DFT results

* Na2CeSbTe4 (P2/m): r2SCAN+rVV10 field gradient Vzz (Sb) 2.47 ×10²¹ V/m², field gradient's asymmetry (Sb) 0.64, quadrupole coupling size (Sb) 32.4 MHz, highest NQR line (Sb) 9.11 MHz
* Pd3AuB (No. 12): r2SCAN meta-GGA field gradient Vzz (B) -0.58 ×10²¹ V/m², field gradient's asymmetry (B) 0.09, quadrupole coupling size (B) 0.573 MHz, highest NQR line (B) 0.287 MHz
* Na5TbMo4O16 (I41/a): r2SCAN meta-GGA field gradient Vzz (Mo) -6.89 ×10²¹ V/m², field gradient's asymmetry (Mo) 0.17, quadrupole coupling size (Mo) 3.67 MHz, highest NQR line (Mo) 1.09 MHz
* NaInThBr6 (P-31c): r2SCAN+rVV10 field gradient Vzz (Na) 0.029 ×10²¹ V/m², field gradient's asymmetry (Na) 0.00, quadrupole coupling size (Na) 0.072 MHz, highest NQR line (Na) 0.036 MHz, field gradient Vzz (In) 0.55 ×10²¹ V/m², field gradient's asymmetry (In) 0.00
* BaEu2ZnO5 (No. 62): r2SCAN meta-GGA field gradient Vzz (Ba) 11.1 ×10²¹ V/m², field gradient's asymmetry (Ba) 0.21, quadrupole coupling size (Ba) 63.3 MHz, highest NQR line (Ba) 31.9 MHz, field gradient Vzz (Zn) 4.11 ×10²¹ V/m², field gradient's asymmetry (Zn) 0.16
* C15H17IO3 (P-1): r2SCAN+rVV10 field gradient Vzz (I) -107 ×10²¹ V/m², field gradient's asymmetry (I) 0.49, quadrupole coupling size (I) 1785 MHz, highest NQR line (I) 513 MHz
* LiIn2PaTe4 (No. 10): r2SCAN+rVV10 field gradient Vzz (Li) 0.01 ×10²¹ V/m²
* LiFe2Br8 (No. 2): r2SCAN+U+rVV10 field gradient Vzz (Li) 0.041 ×10²¹ V/m², field gradient's asymmetry (Li) 0.92, quadrupole coupling size (Li) 0.040 MHz, highest NQR line (Li) 0.022 MHz, field gradient Vzz (Fe) 2.99 ×10²¹ V/m², field gradient's asymmetry (Fe) 0.58